| Crystal | System | Method | Remark | Result |
|---|---|---|---|---|
| H-terminated Si(001)-(2×1) | reaction GeH3(g) + H* → GeH4(g) (abstraction by a radical) at a surface Si atom, 2.36 nm² cell | transition-state theory on rev-vdW-DF2//r2SCAN+rVV10 | r2SCAN+rVV10 missed its lab check on barriers; a barrierless path may exist | log10 of the rate of crossing the barrier in s⁻¹ (from the gas at 1 Torr, per free site, 800 °C) 4.6; log10 of the rate of crossing the barrier in s⁻¹ (from the gas at 1 Torr, per free site, 1000 °C) 4.5 |
| amorphous In-Ga-Zn-O (In:Ga:Zn = 3:2:1) | In atom (neighbours O at 2.06, 2.08, 2.18 and 2.36 Å; H at 1.73 Å; nearest metal Zn at 2.93 Å; 1.73 Å from the defect) at an O vacancy holding two H (charge 0; as two H on metals; the missing O was bonded to 2 In and 1 Zn; nearest metals In at 2.0 Å, Zn at 2.3 Å, In at 2.4 Å, Ga at 2.8 Å and Ga at 3.4 Å) | HSE06 ΔSCF on r2SCAN geometries | not checked against measurements; a learned potential made the glass | core-level In 3d binding-energy shift (relative to its element's mean in the defect-free film) -0.14 eV |
| CoCl2(10-14) slab | reaction CoI* + Cl* + HI(g) → CoI2* + HCl(g) at a top Co atom (originally bonded to 5 Cl), 1.49 nm² cell | RPBE//r2SCAN+rVV10 | not checked against measurements | reaction energy of the ligand's uptake -0.05 eV |
| polar orthorhombic (Pca21) Hf0.5Zr0.5O2 with Al on 12.5% of the cation sites and Ta on 12.5% of the cation sites | stress-free, one quasi-random Hf12Zr12Al4Ta4O64 cell, single domain, axis 1 the long one and 3 along the polarization as counted from fluorite | r2SCAN+rVV10 | not checked against measurements; functionals disagree widely | piezoelectric constant d33,f of a clamped film (along c) -6.17 pm/V |